Calculated properties

Crystal; Symmetry; Method; Remark; Mixing energy relative to RbNa2Ag3P2 and CsNa2Ag3P2 in the R-3m structure [meV atom⁻¹]
CsRbNa4Ag6P4; P2/m; LDA; doubtful: it includes the strain energy of another functional's geometry; 0.752